Crystal; Symmetry; System; Theory; Remark; Result
Mg2ScSn3; Cmmm, #65; -; r²SCAN; -; mean atomic volume 22.9 A^3/atom
ordered Zr0.5Ti0.5Pd; P4/mmm, #123; -; r²SCAN; -; DOS within ~0.4 eV of EF 0.955 states/eV per atom
Al2Ru3W; -; thin (110)-oriented layer, t_film ≈ 8 Å, surface ∥ parent {110}_cubic, outermost Al → Ga; HSE06; -; electron work function 4.88 eV
AuClCsF2; C2/m, #12; -; PET-MAD-S 1.6 (machine-learned potential); -; "Hill shear modulus 4.33 GPa; Young's modulus (Voigt–Reuss–Hill average) 11.62 GPa; Voigt-Reuss-Hill Poisson ratio ν_VRH 0.343; longitudinal sound speed in the polycrystalline material 1.909 km/s; transverse wave speed cT in a polycrystalline solid 0.933 km/s; θD from elastic constants 104.1 K"
Ag2BiIn4SbTe4; C222, #21; -; r²SCAN; -; average nearest-neighbor distance around Bi (CN = 4) 2.884 Å
Y2IrRh3Ge4; P-4m2; -; LDA; -; DOS within ~0.4 eV of EF 0.489 states/eV per atom
4Hb-tantalum disulphide; P63/mmc, #194; Cl substituting for S (site 1 of 2), sublattice concentration 1/24; r2SCAN+D3(BJ); -; DOS within ~0.4 eV of EF 0.535 states/eV per atom
BaGeNi2 (10-10); P63/mmc, #194; film 10.7 angstroms in thickness; PBEsol; -; electron work function 3.14 eV
Ag3VS3Se; R3m; -; PBEsol; -; "strong optical absorption onset E_onset at 10 μm⁻¹ 1.432 eV; reflectance at 589 nm 27.18 %; index of refraction at 589 nm 2.985; imaginary refractive index (589 nm) 0.719; index of refraction at 193 nm 1.974; imaginary refractive index (193 nm) 1.094"
CHf3N2; P4/mmm, #123; neutral N vacancy (site 3 of 3), 48-atom host supercell; r²SCAN; -; "average outward movement of the atoms coordinating the defect site 0.059 Å; greatest distance moved by any host atom 0.061 Å"
Co5Se8 (001); F-43m, #216; film 4.8 angstroms in thickness; r²SCAN; -; calculated Eg 0.00 eV
BaBiClSr; Cm, #8; -; HISS; doubtful; electron band mass 0.25 m_e